Within PBEsol, V2ZnN in Cmcm is found to have a bulk modulus of 195 GPa. tetragonal Ag2 Zn2 Zr3 in I4/mmm was studied in r2SCAN, where its bulk modulus equals 116 GPa. Within r2SCAN, ScRhO3 in P21/c is found to have a bulk modulus of 215 GPa. Within r2SCAN, tetragonal Al1 Hg1 Nb6 in P4/nmm is found to have a bulk modulus of 148 GPa. Within r2SCAN, monoclinic In1 Na2 S4 Sc1 in P2/m is found to have a bulk modulus of 55 GPa. Within r²SCAN+rVV10, monoclinic As12 Sn10 Sr7 in C2/m is found to have a bulk modulus of 47 GPa. CaIr2Ge2 in I4/mmm was studied in r2SCAN, where its bulk modulus equals 131 GPa. Within r2SCAN, trigonal As1 Hf3 N4 Te1 Zr1 in P3m1 is found to have a bulk modulus of 146 GPa. trigonal Al2 Co1 V9 in P-3c1 was studied in r2SCAN, where its bulk modulus equals 181 GPa. orthorhombic In7 Pd22 V3 in Cmmm was studied in r2SCAN, where its bulk modulus equals 158 GPa. monoclinic O7 Sb2 Zr1 in C2/c was studied in r2SCAN, where its bulk modulus equals 163 GPa. CsCl-type MgRh in Pm-3m was studied in r²SCAN+rVV10, where its bulk modulus equals 132 GPa. rhombohedral ordered Sr2ZrGe0.5Si0.5O6 in R-3 was studied in r2SCAN, where its bulk modulus equals 189 GPa. BaTiN2 in Pbca was studied in r2SCAN, where its bulk modulus equals 89 GPa. hexagonal Li1 S8 Ta1 W3 in P6_3/mmc was studied in r2SCAN, where its bulk modulus equals 54 GPa. YBi7W2Te2O24 in P1 was studied in r²SCAN+U, where its bulk modulus equals 84 GPa. tetragonal Mn1 O4 Pb2 in P4_2/mbc was studied in r2SCAN, where its bulk modulus equals 72 GPa. Within r2SCAN, monoclinic La2 S10 Sc1 Zr4 in C2/m is found to have a bulk modulus of 78 GPa. trigonal In3 Ni1 in P-3m1 was studied in r2SCAN, where its bulk modulus equals 69 GPa. orthorhombic Ni1 Pd2 Te2 in Ibam was studied in r2SCAN, where its bulk modulus equals 97 GPa. Within r2SCAN, monoclinic O6 Pt1 V2 in C2/c is found to have a bulk modulus of 66 GPa. Within r2SCAN, tetragonal La1 Rh2 Si2 in I4/mmm is found to have a bulk modulus of 130 GPa. rhombohedral La2 Ni2 Se1 in R-3m was studied in r2SCAN, where its bulk modulus equals 78 GPa. Within r2SCAN, Al3PSe3 in Cmc21 is found to have a bulk modulus of 53 GPa. Within r2SCAN, Zn2In2N3 in P-3m1 is found to have a bulk modulus of 115 GPa. Within r2SCAN, rhombohedral O6 Te1 Zn3 in R-3 is found to have a bulk modulus of 138 GPa. tetragonal Al1 Cu1 Ge1 N4 Sn1 in I-4 was studied in r2SCAN, where its bulk modulus equals 181 GPa. Within r2SCAN, rhombohedral C31 Ti30 Tm1 in R-3 is found to have a bulk modulus of 257 GPa. orthorhombic Ir1 La1 S3 in Pnma was studied in r2SCAN, where its bulk modulus equals 103 GPa. Within r2SCAN, KTiW3Si8N16 in P-6m2 is found to have a bulk modulus of 100 GPa. Within r2SCAN, triclinic Bi1 Gd9 O15 in P-1 is found to have a bulk modulus of 83 GPa. cubic Ca3 Mo2 O12 Si3 in Ia-3d was studied in r²SCAN+U, where its bulk modulus equals 146 GPa.